Simulation summary

Calculations on a silicon vacancy with 4 added hydrogen atoms near the interface of Si$_2$N$_2$O on silicon(001) (distance from interface 1 into the Si: 3.5 Å) with HSE06 (remark: one site in one model; not checked against measurements) yield a binding energy (positive if bound) relative to 4 free H atoms (Fermi level at the CBM of Si) of 12.56 eV.